DFT results

r²SCAN predicts that Mn$_2$GaS$_4$ (Fd-3m, cubic) has an atomic volume of 19.0 A^3/atom.